Simulation summary

[AM05] SnSiGe2 in No. 166: N(E) within ~0.2 eV of E_F = 0.203 states/eV per atom
[PBE] TiZrPbSnO6 in No. 25: calculated band-gap energy = 1.57 eV
[SevenNet-l3i5 (machine-learned potential)] TiSnPb2O6 in No. 38 (remark: without LO-TO splitting): highest-frequency Γ mode without LO–TO splitting = 814 cm-1
[PET-OMAD-S (machine-learned potential)] Co2VTi in No. 25, (001) in-plane biaxial strain of +1.2%: total energy per atom referenced to zero strain = 3.379 meV/atom, average in-plane stress (tensile positive) = 3.620 GPa
[rev-vdW-DF2] W4NbTaTi2 in No. 10 (remark: doubtful: it includes the strain energy of another functional's geometry): formation energy per atom = -0.03 eV/atom
[r2SCAN] Pb3SnTi2O9 in Cmmm: formation energy per atom = -2.20 eV/atom
[PBE] TiSnSr2O6 in No. 25: formation energy per atom = -2.66 eV/atom
[GFN1-xTB (tight binding)] CuPt-ordered Ga2PAs in No. 160, in the Al2PAs lattice: C44 = 33.59 GPa, ν_H = 0.319, polycrystalline longitudinal elastic wave velocity v_l = 5.481 km/s, polycrystalline transverse sound velocity = 2.826 km/s, Debye characteristic temperature from elastic data = 339.1 K
[PBE] cubic ZrPbO3 in No. 221: electron band mass = 0.28 m_0
[PBEsol] CuInO in No. 39, under uniaxial strain of -3% in the [100] direction: calculated band-gap energy = 0.00 eV
[RPBE] BiLa in No. 225: V/N = 38.0 Å3/atom
[PBE] alpha-MgH2 in P42/mnm: density = 1.430 g/cm3, mean nearest-neighbour distance = 1.940 angstrom, unit-cell parameter a = 4.508 angstrom, lattice parameter c = 3.008 angstrom, avg. NN distance at the H site (3 neighbors) = 1.949 angstrom; vs experiment: density = 1.45 g/cm³ (tetragonal, 298 K), a = 4.501, c = 3.01 Å (α, rutile)